Simulation summary

MnSiSb2 in P3m1 by DFT-PBEsol -> average DOS within approximately ±0.2 eV of the Fermi level 0.500 states/eV per atom, average Fermi velocity 4.036 10⁵ m/s, DOS spin polarization near E_F -36.86 %, max. atomic spin moment m_s 3.489 μ_B
iron cobalt boride FeCoB in Ima2 by DFT-PBEsol -> formation energy from the elements -0.35 eV atom⁻¹
HfZr2N3 in P-3m1, C substituting for N (next to 6 Zr), 8.33% C by DFT-PBEsol -> a-axis lattice constant 3.215 Å, c-axis length 7.868 Å, average bond length at the dopant site (6 nearest neighbors) 2.259 Å, relative change in volume per atom 0.741 %
half-Heusler HfNiSi(110) slab, 6.1 Å film by DFT-PBE (remark: doubtful: it includes the strain energy of another functional's geometry) -> surface formation energy 2.35 J/m^2